Crystal, Case, Method, Remark, Result
Ge_Al substitutional at a three-N-backed Al dangling-bond site near a Si3N4/polar-face Al0.25Ga0.75N interface, "in Al0.25Ga0.75N, 0.7 Å from the metal-polar Al0.25Ga0.75N(0001)/Si3N4 interface (no. 1)", HISS, one site in one model; one charge is only metastable; the same calculation in HSE06 missed its lab check, energy of the 0/-1 transition level relative to the valence-band edge of Al0.25Ga0.75N 4.93 eV; energy of the -1/-2 transition level relative to the valence-band edge of Al0.25Ga0.75N 5.16 eV
V_Ga near the interface of SiO2 on the polar faces of Al0.25Ga0.75N, "3.9 Å deep in Al0.25Ga0.75N from interface 2, the N-polar (000-1) face of Al0.25Ga0.75N in contact with SiO2, 4-fold N coordinated", HSE, one site in one model; the defect moves or rebonds away from this site; not converged with the cell's size; this method missed its lab check, "energy of the +3/+2 transition level relative to the valence-band edge of Al0.25Ga0.75N 1.13 eV; trap level (+3/+2) below EC of Al0.25Ga0.75N 2.59 eV; trap energy ET − EV for the +3/+2 transition, with respect to the a-SiO2 valence band 2.06 eV; Ec − E(+3/+2), amorphous SiO2 5.41 eV"